First-principles data

RP-phase Ca$_{2}$SnO$_{4}$ (stress-free, space group Pbca, the ideal Ruddlesden-Popper cell's axes a ≤ b) was studied in PBEsol on r2SCAN+rVV10 geometries (remark: not checked against measurements), where its mean Born effective charge of Ca along a equals 2.33 e, its mean Born effective charge of Ca along b equals 2.33 e, its mean Born effective charge of Ca along c equals 2.49 e, its mean Born effective charge of Sn along a equals 4.24 e, its mean Born effective charge of Sn along b equals 4.24 e and its mean Born effective charge of Sn along c equals 3.53 e.

Within PBEsol on r2SCAN+rVV10 geometries, Ti-site co-substituted CaTiO$_{3}$ perovskite (1 Y + 1 Ta, 8-f.u. cell) (lowest-energy config. found, stress = 0, SG P1, pseudocubic a ≤ b ≤ c) (remark: not checked against measurements) is found to have a mean Born effective charge of Ca along a of 2.46 e, a mean Born effective charge of Ca along b of 2.44 e, a mean Born effective charge of Ca along c of 2.44 e, a mean Born effective charge of Ti along a of 6.29 e, a mean Born effective charge of Ti along b of 6.30 e and a mean Born effective charge of Ti along c of 6.10 e.

Within PBEsol on r2SCAN+rVV10 geometries, perovskite CaTiO3 ((001) film at -3% biaxial strain, space group Pm, pseudocubic axes a ≤ b) (remark: not checked against measurements) is found to have a mean Born effective charge of Ca along a of 2.42 e, a mean Born effective charge of Ca along b of 2.39 e, a mean Born effective charge of Ca along c of 2.55 e, a mean Born effective charge of Ti along a of 6.87 e, a mean Born effective charge of Ti along b of 6.89 e and a mean Born effective charge of Ti along c of 5.69 e.

perovskite-type SrHfO$_{3}$ in which calcium replaces 6 of the strontium atoms in 8 formula units (unstressed P21/m structure, one quasi-random configuration, a ≤ b ≤ c in pseudocubic notation) was studied in PBEsol on r2SCAN+rVV10 geometries (remark: not checked against measurements), where its mean Born effective charge of Ca along a equals 2.39 e, its mean Born effective charge of Ca along b equals 2.40 e, its mean Born effective charge of Ca along c equals 2.54 e, its mean Born effective charge of Sr along a equals 2.40 e, its mean Born effective charge of Sr along b equals 2.62 e and its mean Born effective charge of Sr along c equals 2.36 e.

rock-salt CaO (stress-free, space group Fm-3m, pseudocubic axes a ≤ b ≤ c) was studied in PBEsol on r2SCAN+rVV10 geometries (remark: not checked against measurements), where its mean Born effective charge of Ca along a equals 2.36 e, its mean Born effective charge of Ca along b equals 2.36 e, its mean Born effective charge of Ca along c equals 2.36 e, its mean Born effective charge of O along a equals -2.36 e, its mean Born effective charge of O along b equals -2.36 e and its mean Born effective charge of O along c equals -2.36 e.